DFT results

| Formula | Space group | System | Method | Remark | Result |
|---|---|---|---|---|---|
| β-silicon nitride | - | Fe_Si, spin state with total moment 4 μB for defect charge 0 and 5 μB for defect charge -1 | HISS | the spin is unsure; may be a broken-symmetry spin state; such values missed their lab check | energy released on relaxing charge state 0 from the equilibrium geometry of charge state -1 to its own 0.80 eV; Huang-Rhys parameter for charge state 0, from the relaxed geometry of charge state -1 11; 1D effective phonon energy ħΩ, charge 0, 0/-1 CCD 64 meV; energy released on relaxing charge state -1 from the equilibrium geometry of charge state 0 to its own 0.89 eV; Huang-Rhys parameter for charge state -1, from the relaxed geometry of charge state 0 11; 1D effective phonon energy ħΩ, charge -1, 0/-1 CCD 73 meV |
| monoclinic HfO2 | P21/c | Se on O's site, on the O site with 3 Hf neighbours at a mean 2.08 Å, net spin 1 μB at charge +3 and 0 μB at charge +2 | r²SCAN | it has rearranged away from the named sites; one charge is never the lowest (negative U); such values missed their lab check | energy released on relaxing charge state +3 from the equilibrium geometry of charge state +2 to its own 0.91 eV; Huang-Rhys parameter for charge state +3, from the relaxed geometry of charge state +2 27; 1D effective phonon energy ħΩ, charge +3, +3/+2 CCD 26 meV; energy released on relaxing charge state +2 from the equilibrium geometry of charge state +3 to its own 0.98 eV; Huang-Rhys parameter for charge state +2, from the relaxed geometry of charge state +3 34; 1D effective phonon energy ħΩ, charge +2, +3/+2 CCD 23 meV |
| diamond cubic Si | Fd-3m | interstitial Fe next to interstitial H, net spin 3 μB at charge +2 and 2 μB at charge +1, in a metastable form at charge +2 | HSE | such values missed their lab check | energy released on relaxing charge state +2 from the equilibrium geometry of charge state +1 to its own 0.20 eV; Huang-Rhys parameter for charge state +2, from the relaxed geometry of charge state +1 11; 1D effective phonon energy ħΩ, charge +2, +2/+1 CCD 19 meV; energy released on relaxing charge state +1 from the equilibrium geometry of charge state +2 to its own 0.23 eV; Huang-Rhys parameter for charge state +1, from the relaxed geometry of charge state +2 8.6; 1D effective phonon energy ħΩ, charge +1, +2/+1 CCD 27 meV |